First-principles data

cubic Hf3TaRu4 (Im-3m) by DFT (r2SCAN) => mean surface energy of the equilibrium shape 2.39 J/m², flatness of the equilibrium shape 1, elongation of the equilibrium shape 1, sphericity of the equilibrium shape 0.95, formation energy of a 5 nm particle -0.421 eV per atom
tetragonal BiCuOS (P4/nmm) by DFT (r2SCAN) => magnetic moment 0.00 μB/atom
B2O3-II by DD-RSH-CAM => computed excess of the least direct gap over the band gap by DD-RSH-CAM 0.19 eV
orthorhombic LaOSe (Cmce) by the study of doping limits (r2SCAN, against HSE06's band edges) => p-type doping limit above the valence-band top -0.78 eV
monoclinic Zn2P2S6 (C2/m) by the study of doping limits (r2SCAN+rVV10, against HSE06's band edges) => n-type doping limit below the conduction-band bottom 1.62 eV, p-type doping limit above the valence-band top 0.38 eV
(112)-oriented tetragonal LaPdAg2 surface (I4/mmm) by DFT (r2SCAN) => work function 3.45 eV
(0001)-oriented trigonal CaAlSiH surface (P3m1) by DFT (r2SCAN) => surface energy 0.78 J/m2
orthorhombic CsBiHgTe3 (Cmcm) by r2SCAN+rVV10 => density 6.87 g/cm³, energy above competing phases -19 meV/atom, cohesive energy 2.51 eV/atom
cubic ZrOSe (P213) by an optimally tuned hybrid with spin-orbit coupling => computed band gap 3.08 eV
Y17Bi6ScO36 (P1) by r2SCANh => magnetic moment 0.00 μB/atom
monoclinic Li3Cu7P4 (C2/m) by DFT (r2SCAN) => shear modulus 40 GPa, Young's modulus 105 GPa
LuGa32Al15O72 (P3) by DFT (r2SCAN) => computed band gap 4.27 eV